DFT results

| crystal | space group | functional | lowest optical phonon at the zone centre (negative if imaginary) [cm⁻¹] |
|---|---|---|---|
| SnCl3Br | Pmn21 | r2SCAN+D3(BJ) | 26.11 |